Simulation summary

gas-phase dissociation PH2(NEtMe) → PH2 + NEtMe by r²SCAN-D4//ωB97X-D3(BJ) (remark: not checked against measurements) -> dissociation energy at 0 K 2.45 eV
beta-Si3N4 (No. 176), Ge_Si, net spin 0 μB at charge 0 and 1 μB at charge -1 by HSE06 + one-dimensional multiphonon theory (remark: one charge is never the lowest (negative U); from an extrapolated curve; such values missed their lab check badly, and real capture can be far faster) -> direct NMP electron capture cross section, 300 K, charge state 0 2.3e-18 cm², direct NMP electron capture cross section, 150 K, charge state 0 7.3e-21 cm², direct NMP electron capture cross section, 450 K, charge state 0 3.1e-17 cm², electron capture coefficient Cn at 300 K by direct multiphonon capture, initial charge state 0 3.2e-11 cm³/s, Eσ for electron capture near 300 K, initial charge state q = 0 0.19 eV
molecule of H2 occupying an interstice in an amorphous oxide of In and Zn in the atomic ratio 1:1, Fermi level at the conduction band minimum, against H2 gas by HSE06 (remark: a learned potential made the glass; not checked against measurements) -> standard deviation of the formation energy across sites next to voids where H2 remains intact (q = 0) 0.10 eV
bare C54-TiSi2(001), reaction Hf(NMe2)4 → C8H23HfN4* + H* (by C-H scission; Hf(NMe2)4 = tetrakis(dimethylamido)hafnium) at a full inhibitor layer of pyridine (bound by pyridine → C5H4N* + H*; 3.8 per nm²), 1.57 nm² cell by r²SCAN+rVV10 (remark: not checked against measurements; the slab has a lower form) -> apparent activation energy relative to the separated reactants 1.79 eV, activation barrier from the adsorbed state 2.53 eV, ΔETS = ETS(with inhibitor) − ETS(without inhibitor), best site on each surface 4.25 eV, reaction energy with the products still adsorbed, referenced to the separated reactants 0.76 eV